Simulation summary

SiHCl3 adsorbed on Si-terminated IrSi(011) (axes b < a < c) by optB88-vdW//rev-vdW-DF2 (remark: the same calculation in rev-vdW-DF2 missed its lab check) → adsorption energy ΔE$_{ads}$ (exothermic negative) -0.55 eV, ΔE$_{form}$ with HCl, SiH$_{4}$ and H$_{2}$ gases as the energy reference -3.04 eV
NO/Ru(10$\bar{1}$5) adsorption system by r²SCAN+rVV10//rev-vdW-DF2 (remark: the same calculation in rev-vdW-DF2 missed its lab check) → adsorption energy ΔE$_{ads}$ (exothermic negative) -3.38 eV, ΔE$_{form}$ with NH$_{3}$, H$_{2}$O and H$_{2}$ gases as the energy reference 1.08 eV
Pt(MeCp)(CH3)3 adsorbed on Si-terminated PtSi(011) (axes b < a < c) precovered with 3.8 N(CH3)2 per nm², 1.58 nm² cell by optB88-vdW//rev-vdW-DF2 (remark: the same calculation in rev-vdW-DF2 missed its lab check on clean surfaces) → adsorption energy ΔE$_{ads}$ (exothermic negative) -0.72 eV
CO on the Co/Si-terminated (100) surface of CoSi at an initial SiCl coverage of 8.5 nm⁻², periodic surface cell of 1.17 square nanometres by optB88-vdW//rev-vdW-DF2 (remark: the same calculation in rev-vdW-DF2 missed its lab check on clean surfaces; the layer rearranges into a higher form than its reference, and a lower one may exist; the search may have missed a lower arrangement of the layer) → adsorption energy ΔE$_{ads}$ (exothermic negative) -1.26 eV, change in adsorbate binding energy from the clean surface (positive = weakened, negative = strengthened) 0.79 eV
β-Si$_{3}$N$_{4}$(0001) surface bearing 6.0 OH and 6.0 NH per nm², with adsorbed SiF$_{4}$, undissociated, 0.67 molecules/nm² by RPBE-D3//r²SCAN+rVV10 (remark: not checked against measurements; the surface is metastable, as it has a lower form) → adsorbate binding energy E$_{b}$ (more negative = stronger binding) -0.28 eV
SiCl3OH adsorbed on Si-terminated tetragonal WSi2(112) by r²SCAN+rVV10//rev-vdW-DF2 (remark: the same calculation in rev-vdW-DF2 missed its lab check) → adsorption energy ΔE$_{ads}$ (exothermic negative) -0.59 eV, E$_{form}$ using H$_{2}$O, SiH$_{4}$, HCl and H$_{2}$ gases as references -4.08 eV
trimethyl(pyrrolidino)silane adsorbed on amorphous HfO2 with 6.7 OH per nm², undissociated, 0.84 molecules/nm² by ωB97M-V//r²SCAN+rVV10 (remark: not checked against measurements; one small patch, and a learned potential made the glass) → adsorbate binding energy E$_{b}$ (more negative = stronger binding) -1.43 eV
Br adatom on Al/Sc-terminated Al$_{3}$Sc(111) by rev-vdW-DF2 (remark: this method missed its lab check) → adsorption energy ΔE$_{ads}$ (exothermic negative) -3.55 eV, formation energy (reference species: HBr(g), H$_{2}$(g)) -1.87 eV
ring fragment cyclo[CH$_{2}$CH$_{2}$CH$_{2}$CHCH] adsorbed on the Si-terminated TaSi$_{2}$(10$\bar{1}$2) facet by r²SCAN+rVV10//rev-vdW-DF2 (remark: the same calculation in rev-vdW-DF2 missed its lab check) → adsorption energy ΔE$_{ads}$ (exothermic negative) -1.24 eV, formation energy (reference species: CH$_{4}$(g), H$_{2}$(g)) 4.19 eV
TiCl$_{4}$ adsorbed on germanium (100)-(2×1) with one SH and one H on every dimer, the SH groups lined up on the same side of the row, undissociated, 0.78 molecules/nm² by rev-vdW-DF2//r²SCAN+rVV10 (remark: not checked against measurements) → adsorbate binding energy E$_{b}$ (more negative = stronger binding) -0.38 eV
SiCl2 adsorbed on Ir(111) by r²SCAN+rVV10//rev-vdW-DF2 (remark: the same calculation in rev-vdW-DF2 missed its lab check) → adsorption energy ΔE$_{ads}$ (exothermic negative) -4.19 eV, ΔE$_{form}$ with HCl, SiH$_{4}$ and H$_{2}$ gases as the energy reference -4.10 eV
MoCp2Cl2 adsorbed on Mo(110) by rev-vdW-DF2 (remark: this method missed its lab check; some starts fell apart, so it may be short-lived) → adsorption energy ΔE$_{ads}$ (exothermic negative) -3.28 eV, formation energy referenced to solid Mo and gas-phase CH$_{4}$, HCl and H$_{2}$ 7.52 eV
H$_{2}$S adsorbed on F-terminated Si(111), with one F on each top Si atom, undissociated, 0.87 molecules/nm² by rev-vdW-DF2//r²SCAN+rVV10 (remark: not checked against measurements; an idealized termination) → adsorbate binding energy E$_{b}$ (more negative = stronger binding) -0.15 eV
SiF$_{2}$/t-MoSi$_{2}$(112) (Si-terminated) by r²SCAN+rVV10//rev-vdW-DF2 (remark: the same calculation in rev-vdW-DF2 missed its lab check) → adsorption energy ΔE$_{ads}$ (exothermic negative) -2.23 eV, ΔE$_{form}$ with HF, SiH$_{4}$ and H$_{2}$ gases as the energy reference -3.09 eV
Me2O adsorbed on α-cristobalite SiO2(101) with 4.9 single silanols per nm², undissociated, 0.61 molecules/nm² by r²SCAN+rVV10 (remark: this method missed its lab check) → adsorbate binding energy E$_{b}$ (more negative = stronger binding) -0.68 eV
Hf(MeCp)2Me(OMe) adsorbed on amorphous Al2O3 with 7.2 OH per nm², undissociated, 0.45 molecules/nm² by r²SCAN+rVV10 (remark: not checked against measurements; one small patch, and a learned potential made the glass; the surface is metastable, as it has a lower form; a bond of the surface opens) → adsorbate binding energy E$_{b}$ (more negative = stronger binding) -1.52 eV
I atom adsorbed on the Al-terminated Al$_{3}$Ti(110) surface by optB88-vdW//rev-vdW-DF2 (remark: the same calculation in rev-vdW-DF2 missed its lab check) → adsorption energy ΔE$_{ads}$ (exothermic negative) -2.72 eV, formation energy (reference species: HI(g), H$_{2}$(g)) -1.65 eV
CHCCHO/Cu(111) adsorption system by r²SCAN+rVV10//rev-vdW-DF2 (remark: the same calculation in rev-vdW-DF2 missed its lab check) → adsorption energy ΔE$_{ads}$ (exothermic negative) -2.31 eV, ΔE$_{form}$ with CH$_{4}$, H$_{2}$O and H$_{2}$ gases as the energy reference 5.34 eV
MoF$_{6}$/r-TiO$_{2}$(110) (clean), undissociated, 0.87 molecules/nm² by r²SCAN+rVV10 (remark: not checked against measurements; the gap nearly closes, so it's sensitive to the cell and method; depends on the slab's thickness; at best metastable, as a reacted form is lower in r2SCAN+rVV10) → adsorbate binding energy E$_{b}$ (more negative = stronger binding) -0.84 eV
CO adsorbed on bare hexagonal La2O3(0001), coverage 0.83 per nm², intact by RPBE-D3//r²SCAN+rVV10 → adsorbate binding energy E$_{b}$ (more negative = stronger binding) -0.20 eV
SiH3N(C(CH3)(NCH3))(CH3) adsorbed on Si-terminated MnP-type RhSi(011) (axes b < a < c) by rev-vdW-DF2 (remark: this method missed its lab check; some starts fell apart, so it may be short-lived) → adsorption energy ΔE$_{ads}$ (exothermic negative) -1.67 eV, E$_{form}$ using CH$_{4}$, NH$_{3}$, SiH$_{4}$ and H$_{2}$ gases as references 2.60 eV
Cl$_{2}$(ads) on Si$_{0.5}$Ge$_{0.5}$(100)-(2×1)-Cl, with two Cl per dimer, one on each atom, undissociated, 0.82 molecules/nm² by rev-vdW-DF2//r²SCAN+rVV10 (remark: not checked against measurements; one random arrangement of the alloy; at best metastable, as a reacted form is lower in r2SCAN+rVV10) → adsorbate binding energy E$_{b}$ (more negative = stronger binding) -0.19 eV
SiMe3(NMe2) adsorbed on bare TiN(100), undissociated, 0.86 molecules/nm² by rev-vdW-DF2 (remark: the same calculation in r2SCAN+rVV10 missed its lab check) → adsorbate binding energy E$_{b}$ (more negative = stronger binding) -0.98 eV
cod adsorbed on Pt(111), cod: 1,5-cyclooctadiene by r²SCAN+rVV10//rev-vdW-DF2 (remark: the same calculation in rev-vdW-DF2 missed its lab check) → adsorption energy ΔE$_{ads}$ (exothermic negative) -2.73 eV, formation energy (reference species: CH$_{4}$(g), H$_{2}$(g)) 6.48 eV